Simulation summary

At the r2SCAN level, Sr2Au3ZnAl4 (space group P-4m2) shows an interband contribution to ε2 at 0.5 eV of 63, an interband contribution to ε2 at 0.75 eV of 44, an interband contribution to ε2 at 1 eV of 26, an interband contribution to ε2 at 1.25 eV of 20, an interband contribution to ε2 at 1.5 eV of 20 and an interband contribution to ε2 at 2 eV of 15.
At the r2SCAN level, Y2Sc2CSb2 (space group I4/mmm) shows a (ρλ)_max (worst transport axis) of 25.4 ×10⁻¹⁶ Ω m² and a spin polarization of the current of 19 %.